Simulation summary

At the optB88-vdW//rev-vdW-DF2 level, CH3 on EtCp-precovered Ru(0001) (1.9 EtCp/nm²) (in-plane cell area 1.59 nm²) (remark: the same calculation in rev-vdW-DF2 missed its lab check on clean surfaces; the clean surface's cell may differ in width) shows a change in adsorption energy relative to the clean surface (positive = weaker binding) of 0.20 eV.

According to rev-vdW-DF2, Ni(dmap)2 adsorbed on Ni/Si-terminated NiSi(111) precovered with 2.6 Si per nm² (1.54 nm² cell, dmap: 1-dimethylamino-2-propoxide) (remark: this method missed its lab check on clean surfaces; an adsorbed state may be short-lived; it binds differently on the clean surface) has a change in adsorption energy relative to the clean surface (positive = weaker binding) of 0.72 eV.

According to optB88-vdW//rev-vdW-DF2, SiH3Cl adsorbed on Si-terminated NiSi2(111) precovered with 2.6 dmap per nm² (1.54 nm² cell, dmap: 1-dimethylamino-2-propoxide) (remark: the same calculation in rev-vdW-DF2 missed its lab check on clean surfaces; an adsorbed state may be short-lived; the clean surface's cell may differ in width) has a change in adsorption energy relative to the clean surface (positive = weaker binding) of -0.29 eV.

According to rev-vdW-DF2, SiH3SiH2 adsorbed on Si-terminated CoSi2(111) precovered with 6.3 CH2CHCH2 per nm² (1.12 nm² cell) (remark: this method missed its lab check on clean surfaces; the surface itself rearranges; the layer rearranges into a higher form than its reference, and a lower one may exist; a bond is so stretched that an adsorbate may be little more than its pieces; the search may have missed a lower arrangement of the layer) has a change in adsorption energy relative to the clean surface (positive = weaker binding) of 2.07 eV.

According to rev-vdW-DF2, SiH2Cl2 adsorbed on silicon-terminated C54-TiSi2(111) after deposition of 8.8 at./nm² of silicon (in-plane cell area 1.36 nm²) (remark: this method missed its lab check on clean surfaces; an adsorbed state may be short-lived; it binds differently on the clean surface) has a change in adsorption energy relative to the clean surface (positive = weaker binding) of 0.10 eV.

According to rev-vdW-DF2, Ni(acac)2 adsorbed on Al/Ni-terminated NiAl(110) precovered with 21.9 Ni per nm² (1.64 nm² cell, acac: acetylacetonate) (remark: this method missed its lab check on clean surfaces; the program warned about an electronic state; it binds differently on the clean surface) has a change in adsorption energy relative to the clean surface (positive = weaker binding) of -1.35 eV.

At the optB88-vdW//rev-vdW-DF2 level, Mo((CH3)3CN)2(N(CH3)2)2 adsorbed on Mo(110) precovered with 9.1 NH per nm² (in-plane cell area 1.75 nm²) (remark: the same calculation in rev-vdW-DF2 missed its lab check on clean surfaces; it may split as it lands; it binds differently on the clean surface) shows a change in adsorption energy relative to the clean surface (positive = weaker binding) of 3.32 eV.

At the optB88-vdW//rev-vdW-DF2 level, H2 adsorbed on Ir(111) precovered with 2.5 (MeCp) per nm² (1.61 nm² cell) (remark: the same calculation in rev-vdW-DF2 missed its lab check on clean surfaces; the clean surface's cell may differ in width) shows a change in adsorption energy relative to the clean surface (positive = weaker binding) of -0.04 eV.

According to rev-vdW-DF2, AlH3(N(CH3)3) adsorbed on Al-terminated θ-CuAl2(001) precovered with 2.2 acac per nm² (1.83 nm² cell, acac: acetylacetonate) (remark: this method missed its lab check on clean surfaces; the surface itself rearranges; the layer rearranges into a higher form than its reference, and a lower one may exist; the layer has a lower arrangement that the search missed; the clean surface's cell may differ in width) has a change in adsorption energy relative to the clean surface (positive = weaker binding) of 0.38 eV.

According to r2SCAN+rVV10//rev-vdW-DF2, PF3 adsorbed on Si-terminated tetragonal MoSi2(112) precovered with 15.7 Si per nm² (1.65 nm² cell) (remark: the same calculation in rev-vdW-DF2 missed its lab check on clean surfaces; the search may have missed a lower arrangement of the layer; the layer is metastable; the clean surface's cell may differ in width) has a change in adsorption energy relative to the clean surface (positive = weaker binding) of -0.16 eV.

According to r2SCAN+rVV10//rev-vdW-DF2, Rh(acac)3 adsorbed on Si-terminated MnP-type RhSi(011) (axes b < a < c) precovered with 2.5 N(CH3)2 per nm² (1.58 nm² cell, acac: acetylacetonate) (remark: the same calculation in rev-vdW-DF2 missed its lab check on clean surfaces; it binds differently on the clean surface) has a change in adsorption energy relative to the clean surface (positive = weaker binding) of 0.83 eV.

According to optB88-vdW//rev-vdW-DF2, Rh(CH2CHCHCH2)Cp adsorbed on Rh(211) precovered with 11.2 H per nm² (in-plane cell area 1.78 nm²) (remark: the same calculation in rev-vdW-DF2 missed its lab check on clean surfaces; it binds differently on the clean surface) has a change in adsorption energy relative to the clean surface (positive = weaker binding) of 1.12 eV.